* NaAgZn2Br6 [C2/c]: r2SCAN+rVV10 distance to the next valence band 0.00 eV
* KCO [I4/mmm]: r2SCAN distance to the next valence band 0.00 eV
* silver antimony diselenide [C2/c]: r2SCAN distance to the next valence band 0.16 eV
* FrVN2 [Fd-3m]: r2SCAN distance to the next valence band 0.00 eV
* cesium tetraperoxotantalate(V) [I-42m]: r2SCAN distance to the next valence band 0.02 eV
* C7H6AgF3N4O3S [P2_1]: r2SCAN+rVV10 distance to the next valence band 0.00 eV
* K3Ag(SO4)2 [P-3m1]: r2SCAN distance to the next valence band 0.00 eV
* ordered Cs1.5K0.5Po [P-4m2]: r2SCAN+rVV10 distance to the next valence band 0.03 eV